| Crystal | Symmetry | System | Functional | Remark | Surface energy [J m⁻²] |
|---|---|---|---|---|---|
| Sr$_{2}$Ag$_{2}$Al intermetallic | Fdd2 | (011) face | DFT (r2SCAN) | - | 0.6 |
| Hf$_{2}$AuAl$_{3}$ intermetallic | R-3m | (11-20) face | DFT (r2SCAN) | - | 1.9 |
| Nb$_{6}$InBi intermetallic | Pm-3 | (100) face | DFT (r2SCAN) | - | 1.9 |
| defect chalcopyrite zinc indium telluride | - | (103) face | r²SCAN+rVV10 | - | 0.5 |
| AlNb$_{4}$C$_{3}$ MAX phase | - | (10-10) face | DFT (r2SCAN) | - | 2.1 |
| suolunite (Ca$_{2}$Si$_{2}$O$_{5}$(OH)$_{2}$·H$_{2}$O) | Fdd2 | (010) face | DFT (r2SCAN) | - | 0.8 |
| potassium lutetium oxide (KLuO$_{2}$) | R-3m | (0001) face | r²SCAN+rVV10 | - | 1.0 |
| barium strontium copper oxide (Ba$_{15}$SrCu$_{32}$O$_{32}$) | I-4m2 | (100) face | DFT (r2SCAN) | may be polar | 0.9 |
| Heusler MgNi2In | Fm-3m | (111) surface, no spin | DFT (r2SCAN) | - | 1.5 |
| Hg3TeSe2 | Cc | (101) surface | r²SCAN+rVV10 | - | 0.3 |
| gudmundite (FeSbS) | - | (100) face, non-spin-polarized | DFT (r2SCAN) | - | 1.1 |
| lanthanum mercury antimonide (La$_{2}$HgSb$_{4}$) | P-4m2 | (113) face | r²SCAN+rVV10 | - | 0.8 |